Computed values

Compound, Space group, Case, Functional, Remark, Result
SrAg3Si2, P6/mmm, -, DFT-PBEsol, -, compression modulus 81 GPa
HgZn3Se2Te2, P3m1, +1.5% uniaxial strain along [11-20], SevenNet-0+D3(BJ) (machine-learned potential), without LO-TO splitting, highest phonon wavenumber at q = 0 (without LO–TO splitting) 204 cm-1
monoclinic Ca₂SnGeSe₄, No. 10, -, DFT-HSE06, -, lowest zone-centre optic mode frequency (negative when imaginary) -52.62 cm-1
kesterite Cu₂ZnGeTe₄, -, -, DFT (LDA), -, lowest zone-centre optic mode frequency (negative when imaginary) 55.40 cm-1
LaYAuZn, P4mm, -, MACE-MPA-0 (machine-learned potential), -, lowest zone-centre optic mode frequency (negative when imaginary) 57.07 cm-1
AlBr2I, P-1, at 6 GPa, r2SCAN-L, -, theoretical E_g (direct) 3.017 eV
monoclinic VTe₄, No. 15, -, rVV10, -, theoretical band gap 0.00 eV
rhombohedral NaBiSeTe, No. 160, -, DFT-HSE06, -, theoretical band gap 1.73 eV
BaSrZn3O5, Amm2, -, DFT-PBEsol, -, average DOS within approximately ±0.2 eV of the Fermi level 0.095 states/eV per atom
rhombohedral MgZnO₂, No. 160, ε_biax = -1% in the (0001) plane, DFT-r2SCAN, -, volume per atom 11.7 Å³ per atom
tetragonal Cu₂ZnI₄, No. 121, -, DFT-r2SCAN, -, hole conductivity effective mass (directional harmonic mean) 0.698 m_e
fluorite-type PtSn2, Fm-3m, -, DFT-r2SCAN, -, E_form -0.44 eV/atom
monoclinic Ac₄AsPH₄Br₂, No. 12, -, HISS+SOC, -, theoretical band gap 2.42 eV
monoclinic In₃P₂As, No. 8, -, GFN1-xTB (tight binding), -, compression modulus 62 GPa
Nb4GaGeC2, P-6m2, -, DFT-r2SCAN, -, volume per atom 14.4 Å³ per atom
cubic Ba₃MgO, No. 221, -, PET-OMAD-S (machine-learned potential), -, compression modulus 28 GPa